HSE06 predicts that ordered Sn₀.₅Ge₂.₅C (R3m, No. 160) has a density of states within about 0.2 eV of the Fermi energy of 0.058 states/eV per atom.
r²SCAN gives Ca₂HfZrSbP₃ (Pm, No. 6) (-0.5% biaxial strain in the (001) plane) a density of states within about 0.2 eV of the Fermi energy of 0.142 states/eV per atom, a total energy per atom referenced to zero strain of 0.500 meV atom⁻¹ and an avg. in-plane stress (+ = tension) of -0.711 GPa.
PBEsol gives WSi3C4 (Amm2) (-1.5% biaxial strain in the (001) plane) a density of states within about 0.2 eV of the Fermi energy of 0.356 states/eV per atom, a total energy per atom referenced to zero strain of 4.399 meV atom⁻¹ and an avg. in-plane stress (+ = tension) of -4.567 GPa.
r²SCAN gives RbAgF5 (C2/m) a density of states within about 0.2 eV of the Fermi energy of 0.074 states/eV per atom.
rSCAN predicts that RhIn₂ (Fm-3m, No. 225) (on the lattice of AuIn2) has a density of states within about 0.2 eV of the Fermi energy of 0.560 states/eV per atom and a Fermi-surface average of vF of 7.982 10⁵ m/s.
PBEsol predicts that Sr2Si3Ge (Pmm2) has a density of states within about 0.2 eV of the Fermi energy of 0.375 states/eV per atom, a Voigt–Reuss–Hill shear modulus of 25.67 GPa, a VRH Young's modulus of 65.65 GPa, an unscreened plasma energy averaged over polarisation directions of 4.992 eV, a (ρλ)_avg over directions of 15.71 10⁻¹⁶ Ω m² and a Poisson's ratio (Voigt–Reuss–Hill average) of 0.279.
HSE12+SOC predicts that Nb2WCN2 (Amm2) (+4.5% shear strain between [010] and [001]) has a density of states within about 0.2 eV of the Fermi energy of 0.054 states/eV per atom, a total energy per atom referenced to zero strain of 16.19 meV atom⁻¹ and a shearing stress (τ) of 10.95 GPa.
r²SCAN gives Mo5RuRhAl (Pmm2) (remark: doubtful) a density of states within about 0.2 eV of the Fermi energy of 0.405 states/eV per atom.
r²SCAN gives CaPdAuZn (R3m, No. 160) (on the lattice of CaPdCuZn) a density of states within about 0.2 eV of the Fermi energy of 0.335 states/eV per atom, a Fermi-surface average of vF of 7.852 10⁵ m/s, an unscreened plasma energy averaged over polarisation directions of 5.777 eV, a ħω_p,ab of 6.339 eV, a Drude ħω_p (c-axis component) of 4.445 eV and a (ρλ)_avg over directions of 13.45 10⁻¹⁶ Ω m².
AM05 predicts that CuSi (Immm, No. 71) has a density of states within about 0.2 eV of the Fermi energy of 0.254 states/eV per atom and a Fermi-surface average of vF of 8.632 10⁵ m/s.
AM05 predicts that CaPd2Ag4 (I4/mmm) has a density of states within about 0.2 eV of the Fermi energy of 0.328 states/eV per atom.
N12 gives Al₂Pd₃Zn (P4/mmm, No. 123) (on the lattice of Mg2Pd3Zn) a density of states within about 0.2 eV of the Fermi energy of 0.423 states/eV per atom.
MS2 predicts that Ru2Pt3Ag (P4/mmm) (on the lattice of Ru2Ni3Ag) has a density of states within about 0.2 eV of the Fermi energy of 0.971 states/eV per atom.
HSE06 predicts that ScHf₃Nb₂ (P-62m, No. 189) has a density of states within about 0.2 eV of the Fermi energy of 0.900 states/eV per atom.
HSE12s predicts that ZrZn (Pnma, No. 62) has a density of states within about 0.2 eV of the Fermi energy of 0.442 states/eV per atom.
WC gives NbCoNiSi2 (I-4m2) a density of states within about 0.2 eV of the Fermi energy of 0.730 states/eV per atom, a spin polarization near the Fermi level of 9.31 % and a maximum site-projected spin moment of 0.190 μ_B.
OFR2 gives Ti₃CuAl₂ (P3m1, No. 156) a density of states within about 0.2 eV of the Fermi energy of 0.986 states/eV per atom.
SG4 gives BaSrNi4 (Immm) (remark: doubtful: the average over energy may be far from the value at the Fermi level itself, and can even change the other way) a density of states within about 0.2 eV of the Fermi energy of 1.298 states/eV per atom.
optB88-vdW+U predicts that Sr₄AgAs (P2/m, No. 10) has a density of states within about 0.2 eV of the Fermi energy of 0.656 states/eV per atom.
r²SCAN gives AgCuAl₃ (I4mm, No. 107) a density of states within about 0.2 eV of the Fermi energy of 0.320 states/eV per atom.
HISS gives Ni₆Ge₂Si (P-62m, No. 189) (+2% biaxial strain in the (0001) plane) a density of states within about 0.2 eV of the Fermi energy of 0.189 states/eV per atom.
LDA+U predicts that TiO3 (P6322) (on the lattice of IrO3) (remark: doubtful: the run may have ended in a false, metastable or unconverged electronic or spin state) has a density of states within about 0.2 eV of the Fermi energy of 1.568 states/eV per atom and a maximum site-projected spin moment of 0.000 μ_B.
r2SCAN+SOC predicts that V₂CAl (R-3m, No. 166) has a density of states within about 0.2 eV of the Fermi energy of 0.868 states/eV per atom and a Fermi-surface average of vF of 2.462 10⁵ m/s.
HSE06 gives IrRh (R-3m) a density of states within about 0.2 eV of the Fermi energy of 0.783 states/eV per atom and a Fermi-surface average of vF of 8.282 10⁵ m/s.